Calculated properties

| Crystal | System | Method | Remark | Quadrupole coupling C_Q of ¹⁷O [MHz] |
|---|---|---|---|---|
| melt-quenched amorphous InGaZnO4 (quench rate 270 K/ps) | O atom (bonded to 2 Ga and 1 Zn at 1.81 to 1.97 Å), defect-free, quenched sample 6 | HSE06 on r²SCAN geometries | such values missed their lab check; a learned potential made the glass | 5.42 |